DFT results

free-standing (110) slab of monoclinic (P21/c) HfO2 with 8 cation layers, after adsorption of 3 HCl per 38 Å² on each of the two surfaces by PBEsol on r2SCAN+rVV10 geometries (remark: not checked against measurements; sensitive to the arrangement of H) => vacuum-level difference ΔE_vac between the two sides (absolute value) 0.01 eV
unsupported 6-cation-layer ZrO2 (100) slab cleaved from the centrosymmetric orthorhombic Pbcn phase, clean slab, indexed to a 5.0 × 5.6 × 5.2 Å bulk cell by LDA on r2SCAN+rVV10 geometries (remark: not checked against measurements; the Pbcn crystal isn't quite a minimum; it may have no barrier to the lower form; only metastable) => vacuum-level difference ΔE_vac between the two sides (absolute value) 0.00 eV